RhAl (Pm-3m, No. 221), vacancy-mediated migration of cadmium, on the Al sublattice, in a pair with one Al vacancy; optB86b-vdW on r2SCAN geometries (remark: not checked against measurements); vacancy–solute binding energy, positive for attraction -0.05 eV
bare Si(111), with adatoms and rest atoms (2×2), S atom (in SH; bonded to H, and to Si of the surface) of reacted H2S (split into SH (on Si) and H (on Si)), coverage 0.65 per nm²; PBEsol ΔSCF on r2SCAN+rVV10 geometries (remark: not checked against measurements; the real surface's full reconstruction is left out; other products may be lower); S 2p3/2 core-level shift with respect to S bound to 2 H atoms in gaseous H2S -2.98 eV
thermal ALD of Cu on Cu(111) from Cu(hfac)2, then O2, then NH3, doses: 10 Pa for 2 s then 100 Pa for 10 s then 100 Pa for 10 s, with 5 s purges, hfac: hexafluoroacetylacetonate; a mean-field microkinetic model on optB88-vdW//rev-vdW-DF2 (worse than guessing on published processes) (remark: this model missed its lab check; the precursor already loosens a ligand as it lands; the model has no sink for the precursor's carbon, so any that stays limits growth; saturation is unsure, as dense layers rebuild the surface; the window has gaps); onset temperature of the ALD window in a scan from 50 to 400 °C 250 °C
HfO2/SiO2 on Si0.5Ge0.5(001) strained to Si, added F atom (bonded to 1 Si at 1.60 Å; 0.9 Å into the amorphous SiO2 from the Si0.5Ge0.5/SiO2 interface at the channel's lower face) at a Si dangling bond (backed by one Ge, one O and one Si) with added F (charge 0; 0.2 Å into the amorphous SiO2 from the Si0.5Ge0.5/SiO2 interface at the channel's lower face) in a stack; HSE06 ΔSCF (remark: atoms' shifts narrowly missed their lab check; one small model of the interface; the alloy is an ordered stand-in); fluorine 1s core-electron binding energy (ref. Si0.5Ge0.5 VBM, single-line experimental calibration) 685.85 eV
amorphous In-Ga-Zn oxide (In:Ga:Zn = 2:3:1), O atom (bonded to 2 In and 2 Ga; 3.51 Å from the defect) at interstitial H (charge +1; as a hydroxyl; nearest metals Ga at 2.4 Å, Ga at 2.5 Å, Ga at 2.6 Å, In at 2.8 Å and Zn at 2.8 Å); LAK on r2SCAN geometries (remark: such values missed their lab check; a learned potential made the glass); ¹⁷O quadrupole coupling constant (C_Q) 2.01 MHz
amorphous Ga2O3, Ga atom (bonded to 4 O at 1.82 to 1.90 Å) (the higher in coupling of 2 such), pristine structure from quench run 8; HSE06 on r2SCAN geometries (remark: such values missed their lab check; a learned potential made the glass); nuclear quadrupole coupling constant C_Q of ⁷¹Ga 19.4 MHz
NH2NH(ad) on an Ir(111) slab preloaded with 1.9 C5H4Et groups per nm², slab area 1.61 × 10⁻¹⁴ cm² per cell; rev-vdW-DF2 (remark: this method missed its lab check on clean surfaces; the clean surface's cell may differ in width); weakening of adsorption relative to the clean surface (positive if weaker) 0.52 eV
hydroxylated monoclinic HfO2(-111), with 2.3 terminal OH and 2.3 bridging OH per nm², reaction O-H* + InCp → O-In* + CpH (first ligand exchange), simulation box cross-sectional area: 1.31 nm2; transition-state theory on r2SCAN+rVV10 (remark: this method missed its lab check on barriers; other bonds change too); log10 k for the surface reaction of the adsorbed reactant (k in s⁻¹, 300 °C) 7.9; log10 k for the surface reaction of the adsorbed reactant (k in s⁻¹, 400 °C) 8.7
clean Ge(001)-2×1, reaction GeH3C4H9(g) → GeH2C4H9* + H* (dissociative adsorption) at neighbouring atoms of two dimers in one row (bare Ge and bare Ge), 2.56 nm² cell; r2SCAN+rVV10 (remark: this method missed its lab check on barriers; a state with two lone dangling bonds may have a lower, spin-polarized form); Ea from the adsorbed state 0.57 eV; relative energy of the transition state (zero = separated reactants) -0.14 eV; Ea,rev 1.62 eV; overall energy barrier (largest rise from any state to a later one) 0.57 eV
SiH3N(CH3)2* → N(CH3)2* + SiH3* on Si-terminated Mo3Si(110) with 8.9 preadsorbed Si atoms/nm², slab area 1.35 × 10⁻¹⁴ cm² per cell; r2SCAN+rVV10//rev-vdW-DF2 (remark: the same calculation in rev-vdW-DF2 missed its lab check on clean surfaces' barriers; it binds differently on the clean surface); transition-state destabilization relative to the clean surface, both energies referenced to the gas (positive = less stable) -0.18 eV
gas-phase reaction MoO2Br2 + Si(OH)(OSiH3)3 → MoO2(OH)Br + SiBr(OSiH3)3, second reactant: a molecular model of a lone silanol; surface modeled: silica; ωB97X-D3(BJ); molar reaction entropy ΔrS at T = 298 K and p = 1 bar 0.9 J/(mol K)
ferroelectric Pca2_1 HfO2(001) film sandwiched between Ti-terminated TiN(111) electrodes under short-circuit conditions, 8 cation planes thick, rock-salt TiN strained to fit the film, abrupt single-domain model, polarization counted from cubic fluorite, with 1/2 F added for each outermost cation at its top interface, polarized toward the top interface, at the interface that the polarization points toward; r2SCAN+rVV10 (remark: not checked against measurements); area-normalised count of contacts from film oxygen to electrode titanium 15.3 per nm²; shortest contact distance between film O and electrode Ti atoms 2.00 Å; average O–Ti contact length (O in the film, Ti in the electrode) 2.16 Å; area-normalised count of contacts from film fluorine to electrode titanium 5.1 per nm²; shortest contact distance between film F and electrode Ti atoms 2.10 Å; average F–Ti contact length (F in the film, Ti in the electrode) 2.23 Å
quartz (SiO2) (P3221, No. 154), aluminum-sodium pair (Al_{Si}–Na_{i}), charge +1, spin 1/2, about C1 symmetry, nucleus: Al with 4 O at 1.68 to 1.81 Å, part of the defect, 1.81 Å from the atom with the most spin; HSE06 (remark: HSE06, which gave the structure, may spread the hole too far; the isotropic part lacks core polarization); ²⁷Al principal hyperfine constant Aii (smallest in magnitude) -27.0 MHz; intermediate-magnitude principal component of A(²⁷Al) -28.7 MHz; largest-magnitude principal value of the ²⁷Al hyperfine tensor -29.4 MHz
Co(Me-amd)2 adsorbed on Co/Si-terminated CoSi(100) precovered with 5.1 CH3 per nm², 1.56 nm² cell, Me-amd: N,N'-dimethylacetamidinate; rev-vdW-DF2; Bader charge on the adsorbate (net) -0.96 e; adsorption-induced work function change -0.57 eV; highest adsorbate normal-mode frequency (harmonic approximation) 3083 cm⁻¹
the reaction NH3* → NH2* + H* on Ru(0001) precovered with 1.3 cod per nm², 1.59 nm² cell, cod: 1,5-cyclooctadiene; harmonic transition-state theory on optB88-vdW//rev-vdW-DF2 (remark: the same calculation in rev-vdW-DF2 missed its lab check on clean surfaces' barriers); log10 k_fwd (s⁻¹) at 200 °C 1.2; log10 k_fwd (s⁻¹) at 300 °C 3.2; log10 k_fwd (s⁻¹) at 400 °C 4.7; log10(k_rev/s⁻¹) at 300 °C, per site at unit coverages 1.2
Al-site W at the commensurate RuAl(110)/3C-SiC(111) heterointerface, Si-terminated on the SiC side, lowest-energy site, one solute atom per 1.64 nm², 13:20 surface unit cell match, twist angle 16.1°, SiC strain 0.8% and -1.3%; r2SCAN (remark: an idealized interface, with no sites tried inside the SiC; the host has moments that may be an artifact); minimum W-Ru distance from the solute 2.57 Å; minimum W-Al distance from the solute 2.88 Å; Bader partial charge of the W impurity atom 0.91 e; atomic volume of the W solute (Voronoi) 13.5 Å^3